Computed values

Calculations on BaK2S2 (P-3m1, No. 164) with PBEsol yield an elastic constant C33 of 33.60 GPa, an elastic constant C44 of 16.90 GPa, a Poisson's ratio (Hill average) of 0.288, a longitudinal speed of sound in a polycrystal of 3.974 km/s, a transverse speed of sound in a polycrystal of 2.167 km/s and an elastic Debye temperature of 227.4 K.

With PBE, we obtain for Mn2PbSn2 (Cmce, No. 64) a net moment of 1.26 μB per atom.

With AM05, we obtain for TaNbC2 (P-6m2, No. 187) (+1.5% biaxial strain in the (10-10) plane) a density of states at the Fermi level of 0.819 states/eV per atom and a mean Fermi velocity of 3.659 10⁵ m/s.

With MACE-MPA-0 (machine-learned potential), we obtain for InAlNSb (P-4m2) an energy of formation of -0.13 eV per atom.

With LDA, we obtain for a sheet of AgF2 a work function of 7.43 eV.

With LDA, we obtain for HfTiI8 (P2, No. 3) a hole mass (harmonic mean over directions) of 0.540 m_e.

Calculations on rock-salt CdTe (Fm-3m) (-0.5% biaxial strain in the (001) plane) with r2SCAN yield a mean Fermi velocity of 4.628 10⁵ m/s, an energy relative to the unstrained cell of 0.491 meV/atom and a mean in-plane stress, positive in tension of -0.531 GPa.

Calculations on HfCo5NiGe6 (Cmm2, No. 35) (+1.5% uniaxial strain along [100]) with PBEsol yield a volume of 12.9 Å³ per atom.

With LDA+U, we obtain for beta-manganese dioxide (P42/mnm, No. 136) (-1.5% biaxial strain in the (001) plane) a calculated band gap of 0.39 eV. Measurements on unstrained MnO2 (β, P42/mnm) find a band gap of 0.26 eV.

Calculations on Pt3Mg3Ga2 (Pmm2) with PBE yield a density of 10.10 g/cm³, a mean distance to the nearest neighbour of 2.694 Å, a lattice constant a of 4.669 Å, a lattice constant b of 5.930 Å, a lattice constant c of 4.734 Å and a mean distance from the Mg site to its 12 nearest neighbours of 2.861 Å.

With r²SCAN+D4, we obtain for AuBiH4 (Cmmm, No. 65) (at 4.5 GPa) a density of states within about 0.2 eV of the Fermi level of 0.204 states/eV per atom.

Calculations on cubic double perovskite BYNO (+0.75% biaxial strain in the (110) plane) with PBE yield a lowest optical phonon at the zone centre (negative if imaginary) of -88.00 cm⁻¹, a mean electronic relative permittivity of 4.799 and a long-wavelength refractive index (mean over directions) of 2.191.

With AM05, we obtain for a sheet of InSe (+1% biaxial strain in its plane) a calculated band gap of 1.36 eV.

Calculations on Al2AsSb (Cm, No. 8) (Cm order with 50% unlike pairs) with MACE-MPA-0 (machine-learned potential) yield a longitudinal speed of sound in a polycrystal of 4.970 km/s, a transverse speed of sound in a polycrystal of 2.651 km/s and an elastic Debye temperature of 296.3 K.

Calculations on In6AlPAs6 (Cm, No. 8) with SevenNet-0+D3(BJ) (machine-learned potential) yield a bulk modulus of 53 GPa.

Calculations on Co3PdGeSi3 (Pm, No. 6) with revPBE yield a density of states within about 0.2 eV of the Fermi level of 0.442 states/eV per atom.

With GFN1-xTB (tight binding), we obtain for SiSn (P63mc, No. 186) (+1% uniaxial strain along [1-100]) a volume of 27.6 Å³ per atom.

With SevenNet-l3i5 (machine-learned potential), we obtain for Mn6AuGaC2 (P4/mmm, No. 123) an elastic constant C44 of 4.61 GPa.

Calculations on Sc2GaAlO6 (P-6m2, No. 187) with PBEsol yield a volume of 10.6 Å³ per atom.

With PBEsol, we obtain for AuNiO2 (P63/mmc, No. 194) a volume of 11.2 Å³ per atom.

Calculations on K2Bi2Fe2O7 (P-3m1, No. 164) with PBE+U yield a largest spin moment on one atom of 4.180 μB.

Calculations on Mn2CuCoGe2 (P-6m2, No. 187) (+1.6% uniaxial strain along [1-100]) with PBE yield a lattice constant a of 4.152 Å, a lattice constant c of 5.260 Å, a density of 8.084 g/cm³, a mean distance to the nearest neighbour of 2.449 Å, a shortest distance from Mn to its first shell of neighbours of 2.593 Å and a longest distance from Mn to its first shell of neighbours of 2.773 Å.

Calculations on germanium difluoride (GeF2) (Fm-3m, No. 225) with LDA (remark: doubtful: it includes the strain energy of another functional's geometry) yield an energy relative to the P212121 structure of 138.8 meV/atom.

With PBE, we obtain for Heusler TiFe2Sn (Fm-3m) (+0.5% biaxial strain in the (001) plane) (remark: doubtful) a density of states within about 0.2 eV of the Fermi level of 0.132 states/eV per atom.